{"formula": "Ho-Mg-Ni compound Ho₂Mg₃Ni₂", "sg": "Cmmm, No. 65", "case": "(061) face, without spin polarization", "xc": "r2SCAN meta-GGA", "surface energy per unit area [J/m2]": 1.08}
{"formula": "YCuSb₂ (yttrium copper antimonide)", "sg": "P4/nmm, No. 129", "case": "(113) face", "xc": "r2SCAN meta-GGA", "surface energy per unit area [J/m2]": 0.80}